We ran r2SCAN+rVV10 on the reaction C2F3O2* → C2F3O* + O* at a full inhibitor layer of CF3COOH (bound by CF3COOH → C2O2F3* + ½ H2; 6.1 per nm²) on bare (111) face of copper (simulation cell cross-section 1.48 nm²) (remark: other bonds change too) and found that its C-O distance at the transition state (a bond that the reaction breaks) is 1.96 Å and its lower bound on the transition state's imaginary frequency is 352 cm-1.